Simulation summary

Task: estimate the PBE0-D3(BJ)/SMD//B3LYP-D4 result for the Si(GeH3)(SiH3)(OH)-SiH3 + HF reaction in water (Si-Si cleavage, SiGe cluster model) (with 3 extra explicit water molecules and 1 M etchant, via an associative route) (remark: this method missed its lab check; the change with temperature is unreliable).
Answer: lg(k/s⁻¹) per bond from Eyring theory at 80 °C and c(etchant) = 1 mol/L -2.5

Q: What does PBE0-D3(BJ)/SMD//B3LYP-D4 give for the aqueous cleavage of the Sn-O bond of Sn(OH)3-OGa(OH)2(H2O) (a cluster model of an oxide of In, Ga, Zn or Sn, such as IGZO or ITO) by HF (with 3 extra explicit water molecules and 1 M etchant, route where the new group first attaches to the metal) (remark: this method missed its lab check; the change with temperature is unreliable; the metal has fewer neighbors than in many solids, so may react far more easily than its film; the metal may hold too few waters; ωB97M-V's barriers on metals are below measured ones; forms with a further bridge, which can be much lower, were left out)?
A: The lg(k/s⁻¹) per bond from Eyring theory at 80 °C and c(etchant) = 1 mol/L is 5.5.

Task: estimate the ωB97M-V/C-PCM//B3LYP-D4 result for Si–C bond cleavage by H3PO4 in the low-k organosilicate cluster model Si(OSiH3)3-CH3 in aqueous solution (direct mechanism with no adduct intermediate, 3 additional explicit waters, etchant concentration 1 mol/L) (remark: this method missed its lab check; the change with temperature is unreliable).
Answer: lg(k/s⁻¹) per bond from Eyring theory at 80 °C and c(etchant) = 1 mol/L -17.6 and lg(k/s⁻¹) per bond from Eyring theory at 160 °C and c(etchant) = 1 mol/L -14.1

Q: What does PBE0-D3(BJ)/SMD//B3LYP-D4 give for the combined attack of H3PO4 and H3O⁺ on a Si(OSiH3)3-OH cluster representing SiO2 with Si–O bond rupture in aqueous medium (microsolvated by 3 additional H2O, c(preassociated etchant) = 1 mol/L, associative path) (remark: this method missed its lab check; the change with temperature is unreliable)?
A: The per-bond log10 TST rate (rate in s⁻¹) for 1 M preassociated etchant at T = 80 °C is 2.3 and the per-bond log10 TST rate (rate in s⁻¹) for 1 M preassociated etchant at T = 160 °C is 2.3.